* H diffusion along the coincidence interface of Rh(111) with Al-terminated α-Al2O3(0001), coincidence-site match of 3:1 surface cells, θ = 30°, Al₂O₃ strain -2.2%, -2.2%: GGA-PBEsol (remark: the same calculation in r2SCAN missed its lab check; an idealized interface; the cell's two interfaces act on each other across the thin layer) segregation energy referenced to the solute's lowest-energy site in bulk Rh (negative values favor segregation) 0.02 eV
* hydrogen diffusing along a symmetric Σ3 (111)[1-10] tilt boundary in FCC rhodium: GGA-PBEsol (remark: the same calculation in r2SCAN missed its lab check) segregation energy referenced to the solute's lowest-energy site in bulk Rh (negative values favor segregation) 0.01 eV
* H diffusion along the coincidence interface of Rh(111) with Ti-terminated TiN(111), matched at 16:13 surface cells, rotated by 13.9°, TiN strained by -0.4% and -0.4%: RPBE (remark: the same calculation in r2SCAN missed its lab check; an idealized interface) segregation energy referenced to the solute's lowest-energy site in bulk Rh (negative values favor segregation) -0.29 eV